DFT results

r²SCAN+rVV10 gives an unsupported (011) nanosheet comprising 8 cationic layers of orthorhombic Pca21-HfO₂ (polar c axis, 1×2 supercell, 1 OH⁻ adsorbed on the positive surface and as many H⁺ on the negative surface per 74 Å² cell) (remark: not checked against measurements; includes the effect of the field from its faces' net charge) an excess stress per face along the cell's 5.22 Å edge (positive if tensile) of -0.99 N/m, an excess stress per face perpendicular to the cell's 5.22 Å edge (positive if tensile) of 3.06 N/m and a magnitude of the shear excess stress per face along the cell's 5.22 Å edge of 1.33 N/m.